Crystal	Case	Theory	Remark	Result
a Si dangling bond (backed by three C) near the interface of SiO2 on the polar faces of 4H-SiC (model 3)	0.7 Å into the 4H-SiC from interface 1, the Si face, (0001), of 4H-SiC against SiO2	HSE06	one site in one model; this method failed its lab check	E_opt(0 → -1) above EV of 4H-SiC 3.43 eV; E_relax after vertical transition (0 → -1) 0.60 eV; E_opt(-1 → 0) above EV of 4H-SiC 2.00 eV; E_relax after vertical transition (-1 → 0) 0.84 eV; configuration coordinate displacement ΔQ for the 0/-1 transition 1.8 amu^½ Å
O vacancy near where Al₂O₃ meets the (0001) face of 4H-SiC	0.5 Å into the amorphous Al2O3 from interface 2, the C face, (000-1), of 4H-SiC against Al2O3, at a site bonded to 1 Al + 1 C	HSE06	one site in one model; this method missed its lab check; includes rebonding	E_opt(+1 → 0) above EV of 4H-SiC 1.89 eV; E_relax after vertical transition (+1 → 0) 1.86 eV; configuration coordinate displacement ΔQ for the +1/0 transition 13.5 amu^½ Å